Calculated properties

We ran PET-OMat-S (machine-learned potential) on 4H-SiC in P6₃mc and found that its energy per atom referenced to the P3m1 structure is 0.97 meV atom⁻¹.